Relaxed structures from a DFT study of the ligand transfer F* + SiH4 → H* + SiH3F, which hands H to a top Li atom (originally bonded to 5 F) on LiF(100)

They can include metastable forms and reference structures, such as a clean host or a free molecule. Learned potentials proposed many of the starting structures, and made any amorphous part.

A slab (F75H4Li75Si), relaxed in r2SCAN+rVV10 with the first 60 atoms held:
155
Lattice="11.5842 0 0 -5.4514 10.2214 0 0 0 25" pbc="T T F"
F 0 0 6
F 2.726 0.682 6.001
F 5.452 1.363 6.001
F 8.177 2.044 6.001
F -0.681 2.726 6
F 2.045 3.407 6.001
F 4.77 4.088 6
F 7.496 4.77 6
F -1.363 5.451 6
F 1.363 6.133 6.001
F 4.089 6.814 6
F 6.814 7.496 6
F -2.044 8.177 6
F 0.682 8.859 6
F 3.407 9.54 6
Li 7.155 0.34 6.057
Li 9.881 1.022 6.057
Li 1.022 1.703 6.057
Li 3.748 2.385 6.057
Li 6.473 3.066 6.057
Li 9.199 3.748 6.058
Li 0.341 4.429 6.057
Li 3.066 5.111 6.057
Li 5.792 5.792 6.057
Li -3.066 6.473 6.057
Li -0.341 7.155 6.058
Li 2.385 7.836 6.057
Li 5.111 8.518 6.057
Li -3.748 9.199 6.057
Li -1.022 9.881 6.058
Li 0 0 7.998
F 7.155 0.341 8.009
Li 2.725 0.681 7.998
F 9.881 1.022 8.008
Li 5.451 1.363 7.999
F 1.023 1.704 8.008
Li 8.177 2.044 7.998
F 3.748 2.385 8.009
Li -0.682 2.725 7.998
F 6.474 3.067 8.008
Li 2.044 3.407 7.998
F 9.2 3.748 8.008
Li 4.77 4.088 7.998
F 0.341 4.429 8.008
Li 7.495 4.77 7.998
F 3.067 5.111 8.009
Li -1.363 5.451 7.998
F 5.793 5.792 8.008
Li 1.363 6.133 7.998
F -3.066 6.474 8.008
Li 4.088 6.814 7.998
F -0.34 7.155 8.008
Li 6.814 7.495 7.998
F 2.385 7.837 8.009
Li -2.045 8.177 7.998
F 5.111 8.518 8.008
Li 0.681 8.858 7.998
F -3.747 9.199 8.008
Li 3.407 9.54 7.998
F -1.022 9.881 8.008
F 0 0 9.993
Li 7.155 0.341 9.993
F 2.726 0.681 9.993
Li 9.881 1.022 9.993
F 5.452 1.363 9.995
Li 1.023 1.704 9.993
F 8.178 2.044 9.993
Li 3.748 2.385 9.993
F -0.681 2.726 9.993
Li 6.473 3.067 9.993
F 2.045 3.407 9.993
Li 9.2 3.748 9.993
F 4.77 4.089 9.994
Li 0.342 4.429 9.993
F 7.496 4.77 9.994
Li 3.067 5.111 9.993
F -1.362 5.451 9.993
Li 5.793 5.793 9.993
F 1.363 6.133 9.994
Li -3.067 6.474 9.993
F 4.089 6.814 9.994
Li -0.341 7.155 9.993
F 6.814 7.495 9.994
Li 2.385 7.836 9.993
F -2.045 8.177 9.993
Li 5.111 8.518 9.993
F 0.681 8.859 9.993
Li -3.748 9.199 9.993
F 3.407 9.54 9.994
Li -1.022 9.881 9.993
Li 0.001 0 11.988
F 7.155 0.34 11.979
Li 2.726 0.682 11.989
F 9.881 1.023 11.978
Li 5.452 1.362 11.99
F 1.022 1.704 11.979
Li 8.176 2.045 11.986
F 3.747 2.385 11.979
Li -0.681 2.726 11.99
F 6.473 3.067 11.98
Li 2.044 3.407 11.989
F 9.2 3.748 11.979
Li 4.769 4.089 11.988
F 0.341 4.429 11.979
Li 7.496 4.77 11.991
F 3.066 5.111 11.979
Li -1.362 5.452 11.989
F 5.792 5.792 11.979
Li 1.363 6.133 11.989
F -3.065 6.474 11.978
Li 4.089 6.814 11.99
F -0.34 7.155 11.979
Li 6.815 7.496 11.99
F 2.385 7.837 11.979
Li -2.044 8.177 11.989
F 5.111 8.519 11.978
Li 0.682 8.858 11.989
F -3.747 9.2 11.979
Li 3.407 9.54 11.989
F -1.022 9.88 11.979
Li 7.151 0.331 13.934
Li 9.888 1.019 13.927
Li 1.024 1.704 13.931
Li 3.748 2.385 13.932
Li 6.461 3.074 13.933
Li 9.206 3.757 13.935
Li 0.343 4.43 13.932
Li 3.067 5.111 13.931
Li 5.792 5.794 13.932
Li -3.064 6.474 13.93
Li -0.34 7.155 13.931
Li 2.386 7.835 13.932
Li 5.111 8.518 13.931
Li -3.748 9.199 13.931
Li -1.023 9.88 13.93
F 0.001 0 13.99
F 2.725 0.682 13.991
F 5.45 1.36 13.986
F 8.176 2.046 13.983
F -0.681 2.724 13.989
F 2.044 3.407 13.99
F 4.767 4.091 13.988
F 7.498 4.773 13.987
F -1.361 5.452 13.991
F 1.364 6.133 13.989
F 4.089 6.816 13.989
F 6.815 7.496 13.989
F -2.044 8.177 13.99
F 0.682 8.857 13.991
F 3.409 9.541 13.988
H 6.645 2.96 16.267
H 7.817 0.841 16.511
H 9.066 2.93 16.507
Si 7.797 2.272 16.896
H 7.643 2.367 18.368

A slab (F74HLi75), relaxed in r2SCAN+rVV10 with the first 60 atoms held:
150
Lattice="11.5842 0 0 -5.4514 10.2214 0 0 0 25" pbc="T T F"
F 0 0 6
F 2.726 0.682 6.001
F 5.452 1.363 6.001
F 8.177 2.044 6.001
F -0.681 2.726 6
F 2.045 3.407 6.001
F 4.77 4.088 6
F 7.496 4.77 6
F -1.363 5.451 6
F 1.363 6.133 6.001
F 4.089 6.814 6
F 6.814 7.496 6
F -2.044 8.177 6
F 0.682 8.859 6
F 3.407 9.54 6
Li 7.155 0.34 6.057
Li 9.881 1.022 6.057
Li 1.022 1.703 6.057
Li 3.748 2.385 6.057
Li 6.473 3.066 6.057
Li 9.199 3.748 6.058
Li 0.341 4.429 6.057
Li 3.066 5.111 6.057
Li 5.792 5.792 6.057
Li -3.066 6.473 6.057
Li -0.341 7.155 6.058
Li 2.385 7.836 6.057
Li 5.111 8.518 6.057
Li -3.748 9.199 6.057
Li -1.022 9.881 6.058
Li 0 0 7.998
F 7.155 0.341 8.009
Li 2.725 0.681 7.998
F 9.881 1.022 8.008
Li 5.451 1.363 7.999
F 1.023 1.704 8.008
Li 8.177 2.044 7.998
F 3.748 2.385 8.009
Li -0.682 2.725 7.998
F 6.474 3.067 8.008
Li 2.044 3.407 7.998
F 9.2 3.748 8.008
Li 4.77 4.088 7.998
F 0.341 4.429 8.008
Li 7.495 4.77 7.998
F 3.067 5.111 8.009
Li -1.363 5.451 7.998
F 5.793 5.792 8.008
Li 1.363 6.133 7.998
F -3.066 6.474 8.008
Li 4.088 6.814 7.998
F -0.34 7.155 8.008
Li 6.814 7.495 7.998
F 2.385 7.837 8.009
Li -2.045 8.177 7.998
F 5.111 8.518 8.008
Li 0.681 8.858 7.998
F -3.747 9.199 8.008
Li 3.407 9.54 7.998
F -1.022 9.881 8.008
F 1.352 6.138 9.948
Li 7.149 0.35 9.996
F 2.725 0.677 10
Li 9.882 1.019 9.986
F 5.45 1.362 10.004
Li 1.032 1.706 10.004
F 8.178 2.046 10
Li 3.747 2.402 10.011
F -0.681 2.731 9.997
Li 6.462 3.082 10.012
F 2.036 3.404 9.989
Li 9.19 3.754 10.001
F 4.775 4.083 9.989
Li 0.35 4.408 9.974
F 7.508 4.772 10.002
Li 3.1 5.097 9.983
F -1.35 5.452 10.001
Li 5.782 5.79 10.015
Li -3.077 6.467 10
F 4.084 6.822 9.984
Li -0.349 7.161 9.972
F 6.82 7.496 10.001
Li 2.409 7.842 9.978
F -2.04 8.174 9.998
Li 5.111 8.493 10.01
F 0.678 8.857 9.992
Li -3.764 9.197 9.996
F 3.404 9.54 9.997
Li -1.024 9.894 9.992
F 6.127 10.217 9.999
Li 1.421 6.113 11.791
F 3.033 5.127 11.912
Li -2.081 8.206 11.95
F 7.149 0.327 11.988
Li 2.711 0.697 11.989
F 9.875 1.021 11.966
Li 5.441 1.386 12.003
F 1.007 1.703 11.987
Li 8.169 2.055 11.989
F 3.733 2.381 11.994
Li -0.687 2.692 11.961
F 6.489 3.068 11.999
F 9.227 3.76 11.999
F 0.369 4.457 12.018
Li 7.459 4.789 12.029
Li -1.332 5.445 11.981
F 5.798 5.794 11.962
F -3.026 6.477 12
F -0.298 7.138 12.002
Li 6.775 7.454 12.029
F 2.348 7.827 11.987
F 5.095 8.505 12.015
Li 0.681 8.861 11.966
F -3.758 9.197 11.98
Li 3.428 9.554 11.962
F -1.02 9.864 11.989
Li 6.126 10.201 11.998
Li 2.086 3.458 12.063
Li 4.747 4.158 12.084
Li 4.087 6.733 12.099
Li 7.157 0.402 13.938
Li 9.878 1.009 13.932
Li 1.021 1.656 13.947
Li 9.183 3.694 13.948
Li 0.269 4.196 13.922
Li -3.002 6.498 13.915
Li -0.51 7.291 13.889
Li 2.475 8.073 13.888
Li -3.769 9.208 13.944
Li -1.058 9.932 13.937
F 2.714 0.678 13.987
F 5.458 1.301 13.992
F 8.158 2.055 13.986
Li 3.695 2.423 13.953
F -0.74 2.676 13.988
Li 6.453 3.059 13.974
F 1.94 3.366 14.049
F 4.798 3.977 13.985
F 7.64 4.796 14.037
F -1.155 5.512 14.034
F 3.863 6.9 14.014
F 6.863 7.501 14.019
F -2.067 8.212 13.981
Li 5.118 8.47 14
F 0.708 8.723 14.024
F 3.404 9.624 13.982
F 6.127 10.205 13.993
Li 6.235 5.845 14.66
Li 3.963 5.294 14.947
H 5.236 5.687 16.13
